Calculated properties

crystal  symmetry  theory  remark  result
AgBeP  No. 129  PET-OMat-S (machine-learned potential)  doubtful: the cell is unstable against strain in DFT  elastic constant C11 136.4 GPa; elastic constant C12 47.87 GPa; elastic constant C13 47.57 GPa; elastic constant C33 126.5 GPa; elastic constant C44 21.01 GPa
SrMgBr4  No. 166  PET-MAD-S 1.6 (machine-learned potential)  -  elastic constant C11 30.45 GPa; elastic constant C12 34.68 GPa; elastic constant C13 28.33 GPa; elastic constant C33 42.83 GPa; elastic constant C44 20.69 GPa
Cs2MoZnF6  No. 225  MACE-MPA-0 (machine-learned potential)  -  elastic constant C11 29.45 GPa; elastic constant C12 11.02 GPa; elastic constant C44 -0.89 GPa
BaZrS3  P63/mmc  PET-OMat-S (machine-learned potential)  doubtful: the cell is unstable against strain in DFT  elastic constant C11 74.13 GPa; elastic constant C12 31.12 GPa; elastic constant C13 13.32 GPa; elastic constant C33 93.92 GPa; elastic constant C44 -9.65 GPa
Cd7Sb  No. 123  MACE-MPA-0 (machine-learned potential)  -  elastic constant C11 55.25 GPa; elastic constant C12 36.38 GPa; elastic constant C13 36.03 GPa; elastic constant C33 56.49 GPa; elastic constant C44 -4.54 GPa
Ti3NiSi8  No. 221  MACE-MPA-0 (machine-learned potential)  -  elastic constant C11 83.80 GPa; elastic constant C12 86.29 GPa; elastic constant C44 22.67 GPa
VNi2Si  No. 225  SevenNet-l3i5 (machine-learned potential)  -  elastic constant C11 212.6 GPa; elastic constant C12 220.6 GPa; elastic constant C44 43.36 GPa
Zn3CTe  No. 156  MACE-MPA-0 (machine-learned potential)  -  elastic constant C11 49.80 GPa; elastic constant C12 65.91 GPa; elastic constant C13 31.00 GPa; elastic constant C33 94.31 GPa; elastic constant C44 -75.03 GPa
TaSiGe2  No. 160  PET-MAD-S 1.6 (machine-learned potential)  -  elastic constant C11 80.47 GPa; elastic constant C12 45.01 GPa; elastic constant C13 73.22 GPa; elastic constant C33 152.0 GPa; elastic constant C44 -6.67 GPa
YGaN2  No. 166  PET-OMat-S (machine-learned potential)  -  elastic constant C11 286.2 GPa; elastic constant C12 134.1 GPa; elastic constant C13 87.23 GPa; elastic constant C33 316.9 GPa; elastic constant C44 51.29 GPa
Al4PbSi  R3m  MACE-MPA-0 (machine-learned potential)  doubtful: it relaxed to a cell whose proportions differ from the given one's by over 8%  elastic constant C11 49.94 GPa; elastic constant C12 51.04 GPa; elastic constant C13 38.80 GPa; elastic constant C33 52.18 GPa; elastic constant C44 13.41 GPa
LiAlO2  R-3m  PBEsol+D3  doubtful: the cell is unstable against strain in DFT  elastic constant C11 291.5 GPa; elastic constant C12 65.02 GPa; elastic constant C13 23.16 GPa; elastic constant C33 420.8 GPa; elastic constant C44 -56.91 GPa